First-principles data

PET-OMat-S (machine-learned potential) gives O$_{2}$PtS$_{2}$Sr$_{2}$ (Imm2) a V/N of 19.2 Å^3/atom.